ordered In0.125Al0.875N (Cm), neutral aluminum vacancy (site 3 of 5), 32-atom cell, from the pure elements by r²SCAN+rVV10 (remark: doubtful: it includes the strain energy of another functional's geometry) => formation enthalpy 9.15 eV
Cs2SiH6 (Fm-3m), neutral Si vacancy, 36-atom cell, from the pure elements by mBEEF (remark: doubtful: it includes the strain energy of another functional's geometry) => formation enthalpy 2.02 eV
SrNiSn2Ge (I4mm), neutral nickel-on-germanium antisite, 25-atom cell, from the pure elements by DFT (PBEsol) => formation enthalpy 1.00 eV
In3AlAsSb3 (P3m1), neutral arsenic-on-antimony antisite (site 1 of 3), 32-atom cell, from the pure elements by hybrid DFT (HSE06) (remark: doubtful: it includes the strain energy of another functional's geometry) => formation enthalpy -0.27 eV
ScCu6Si2 (P4/mmm), neutral Si-on-Cu antisite (12-fold site), 36-atom cell, from the pure elements by SevenNet-0 (machine-learned potential) (remark: doubtful: it relaxed to a cell whose proportions differ from the given one's by over 8%) => formation enthalpy -0.91 eV
Ca6ZnAl (C2/m), neutral calcium vacancy (13-fold site), 32-atom cell, from the pure elements by WC (remark: doubtful: it includes the strain energy of another functional's geometry) => formation enthalpy 2.19 eV
CuGaSi2O6 (R3), neutral gallium-on-silicon antisite (site 2 of 2), 40-atom cell, from the pure elements by MACE-MPA-0 (machine-learned potential) => formation enthalpy 1.80 eV
SrMnP (P4/nmm), neutral Sr vacancy, 24-atom cell, from the pure elements by DFT (PBEsol) => formation enthalpy 2.12 eV
Cs2FeNiC6N6 (Fm-3m), neutral Cs vacancy, 32-atom cell, from the pure elements by hybrid DFT (HSE06) (remark: doubtful: it includes the strain energy of another functional's geometry) => formation enthalpy 4.38 eV
MgScAu4Al2 (R-3m), neutral gold vacancy (next to 4 Al, 6 Au, 1 Mg and 3 Sc), 32-atom cell, from the pure elements by LAK (remark: doubtful: it includes the strain energy of another functional's geometry) => formation enthalpy 0.40 eV
InGa5AlP7 (Imm2), neutral gallium vacancy (site 3 of 5), 28-atom cell, from the pure elements by DFT (PBEsol) => formation enthalpy 4.21 eV
BiSb5Te9 (P3m1), neutral bismuth-on-antimony antisite (site 1 of 5), 45-atom cell, from the pure elements by SCAN (remark: doubtful: it includes the strain energy of another functional's geometry) => formation enthalpy -0.11 eV
TaNb6MoC4 (P3m1), neutral carbon vacancy (site 2 of 4), 48-atom cell, from the pure elements by DFT (r2SCAN) => formation enthalpy 3.30 eV
Mg2CdZn3S6 (Cm), neutral Zn vacancy (site 1 of 3), 48-atom cell, from the pure elements by MACE-MPA-0 (machine-learned potential) => formation enthalpy 3.12 eV
anti-K2NiF4-type K4OBr2, neutral oxygen vacancy, 35-atom cell, from the pure elements by DFT (PBEsol) => formation enthalpy 4.37 eV
Pb6SnSe4Te3 (Cm), neutral Se-on-Pb antisite (site 4 of 6), 42-atom cell, from the pure elements by hybrid DFT (HSE06) (remark: doubtful: it includes the strain energy of another functional's geometry) => formation enthalpy 2.46 eV
Mg3CdZn2O6 (C222), neutral cadmium-on-zinc antisite, 24-atom cell, from the pure elements by hybrid DFT (HSE06) (remark: doubtful: it includes the strain energy of another functional's geometry) => formation enthalpy 1.31 eV
La2Rh3ZnSi4 (P-4m2), neutral zinc vacancy, 40-atom cell, from the pure elements by SevenNet-0 (machine-learned potential) => formation enthalpy 0.72 eV
Hf6C5O (C2/m), neutral C vacancy (site 2 of 3), 36-atom cell, from the pure elements by DFT (PBEsol) => formation enthalpy 1.83 eV
MgLaRh4 (F-43m), neutral rhodium vacancy, 24-atom cell, from the pure elements by DFT (PBEsol) => formation enthalpy 1.48 eV
CaCu12 (C2/m), neutral copper vacancy (site 1 of 3), 26-atom cell, Ca-rich by BEEF-vdW (remark: doubtful: it includes the strain energy of another functional's geometry) => formation enthalpy 0.58 eV
AuSnSb (F-43m), neutral Au interstitial, 24-atom cell, from the pure elements by DFT (r2SCAN) => formation enthalpy 0.85 eV
ordered InAs0.75Sb0.25 (P1), neutral indium vacancy (site 5 of 5), 32-atom cell, from the pure elements by DFT (PBEsol) (remark: doubtful) => formation enthalpy 3.18 eV
NbMnAu2 (P4/mmm), neutral Nb interstitial, 32-atom cell, from the pure elements by MACE-MPA-0 (machine-learned potential) => formation enthalpy 3.35 eV